DFT (PBE) gives C15 NbCr2 (Fd-3m) (remark: doubtful) a DOS within ~0.4 eV of E_F of 1.035 states/eV per atom.

rSCAN predicts that a nanosheet of InSbTe3 (remark: doubtful) has a conduction band minimum below the vacuum level of 5.02 eV.

DFT (PBE) gives a sheet of VSn2S6 (C2/m) (2 layers) an E_vac − E_F of 5.87 eV.

PBE0@PBE predicts that the trigonal Al2GaP2As (11-20) surface (P3m1) (5.9 Å film) has a calculated lowest direct bandgap of 1.843 eV.